Simulation summary

| crystal | space group | case | method | remark | result |
|---|---|---|---|---|---|
| ZrRhCuSi2 | I-4m2, #119 | - | DFT-PBEsol | without LO-TO splitting | ω_max(Γ) 518 1/cm |
| Ba2AuCu | R3m | +2.4% uniaxial strain along [1-100] | optB88-vdW | - | lowest Γ-point phonon frequency excluding acoustic modes (imaginary reported as negative) 50.45 1/cm |
| AlZr2Au3 | P4/mmm, #123 | on the lattice of MgZr2Au3 | DFT (LDA) | - | computed band gap 0.0 eV |
| MnRhPtIn | F-43m | - | rSCAN | - | electronic density of states near the Fermi level (within about 0.2 eV) 0.309 states/eV per atom; mean Fermi velocity ⟨v_F⟩ 7.000 10⁵ m/s; spin polarization P close to the Fermi level 26.61 %; maximum atom-resolved spin moment 4.069 μB |
| Sc8In | I4/mmm, #139 | - | DFT (LDA) | - | average volume per atom 22 Å³/atom |
| Sc2ZrGaN | P4/mmm, #123 | - | DFT-r2SCAN | - | formation energy from the elements -1.2 eV atom⁻¹ |
| Ta3Fe3Ni3Al2Ga | Imm2, #44 | - | DFT-r2SCAN | - | computed band gap 0.0 eV |
| ordered Al0.5In0.5N | P-4m2, #115 | - | PBEsol+D4 | - | average volume per atom 13 Å³/atom |
| Nb6Pt3CuNi2 | C2/m, #12 | - | DFT-HSE06 | - | average volume per atom 15 Å³/atom |
| Cu2GeSeTe2 | Cm | - | DFT-r2SCAN | - | unit-cell parameter a 7.107 Å; b 12.41 Å; length of lattice vector c 4.241 Å; mass per unit volume 5.904 g/cm3; ⟨d_NN⟩ 2.474 Å; avg. distance from Se to its 4 NNs 2.473 Å |
| Ca2SiGeO6 | Fm-3m, #225 | - | rigid-ion Morse (force field) | doubtful: the cell and its end members may not have kept one structure | energy of mixing ΔE_mix (reference states: CaSiO3 and CaGeO3, both in space group Pm-3m) 1.750 meV/atom |
| CsAgCdO2 | C2/m, #12 | - | CAM-B3LYP | - | K_0 41 GPa |